Simulation summary

When CrRh2Ir (P4/mmm) is calculated with r²SCAN, the N(EF) is 0.90 per eV per atom.

When MgPt3Ga2 (P6/mmm) is calculated with r²SCAN, the N(EF) is 0.23 per eV per atom.

We ran r²SCAN on TmFe4Al8 (I4/mmm) and found that its N(EF) is 0.46 per eV per atom.

When VPd3Au12 (P4/mmm) is calculated with r²SCAN, the N(EF) is 0.48 per eV per atom.

We ran r²SCAN on CaPd4In3 (P4/mmm) and found that its N(EF) is 0.38 per eV per atom.

When Y3Mg2AgAu3 (Amm2) is calculated with r²SCAN, the N(EF) is 0.72 per eV per atom.

When InGa3Sn (P-1) is calculated with r²SCAN, the N(EF) is 0.41 per eV per atom.

When AgPb2TeO6 (R3) is calculated with r²SCAN, the N(EF) is 0.11 per eV per atom.

We ran r²SCAN on ZrNiRhCu (Pmmm) and found that its N(EF) is 0.22 per eV per atom.

When Mo4Fe2Si5 (Ibam) is calculated with r²SCAN, the N(EF) is 0.67 per eV per atom.

When Zn4Al3 (C2/m) is calculated with r²SCAN, the N(EF) is 0.30 per eV per atom.

When Ni3GeSe5 (P2/m) is calculated with r²SCAN, the N(EF) is 0.27 per eV per atom.

We ran r²SCAN on ScMgZr2N (P4/mmm) and found that its N(EF) is 0.44 per eV per atom.

When Ag3Al (R3) is calculated with r²SCAN, the N(EF) is 0.16 per eV per atom.

We ran r²SCAN on Ti3Nb3Ge4 (Amm2) and found that its N(EF) is 0.36 per eV per atom.

When Ca2Pt3Al5 (Cmc21) is calculated with r²SCAN, the N(EF) is 0.43 per eV per atom.

We ran r²SCAN+rVV10 on Y4RhTeSe2 (P2/m) and found that its N(EF) is 0.65 per eV per atom.

We ran r²SCAN on ScMgIn2 (Cmcm) and found that its N(EF) is 0.34 per eV per atom.

When Zr4Rh5Ir (C2/m) is calculated with r²SCAN, the N(EF) is 0.40 per eV per atom.

We ran r²SCAN on YPdGe2 (Cmcm) and found that its N(EF) is 0.30 per eV per atom.

We ran r²SCAN on DyPdGe (Pmmn) and found that its N(EF) is 0.31 per eV per atom.

We ran r²SCAN on V4Rh3Ir (Pmc21) and found that its N(EF) is 0.43 per eV per atom.

We ran r²SCAN on LaCu2Zn2 (I4/mmm) and found that its N(EF) is 0.64 per eV per atom.

We ran r²SCAN on Mg6ZnGa2 (C2/m) and found that its N(EF) is 0.35 per eV per atom.

We ran r²SCAN on MgCuAgZn (F-43m) and found that its N(EF) is 0.26 per eV per atom.

When ScHfFeRu (P4mm) is calculated with r²SCAN, the N(EF) is 0.79 per eV per atom.

We ran r²SCAN+rVV10 on La6SbAs2Se3 (C2/m) and found that its N(EF) is 0.40 per eV per atom.

When Sr2ScZrO6 (P21/c) is calculated with r²SCAN, the N(EF) is 0.62 per eV per atom.

When Zr4CuZn (P4/mcc) is calculated with r²SCAN, the N(EF) is 1.19 per eV per atom.

When Au2SbTe (R-3m) is calculated with r²SCAN, the N(EF) is 0.51 per eV per atom.

When YNi4B2 (P42/mnm) is calculated with r²SCAN, the N(EF) is 0.47 per eV per atom.

We ran r²SCAN on Ba2Sr2In3 (R-3m) and found that its N(EF) is 0.49 per eV per atom.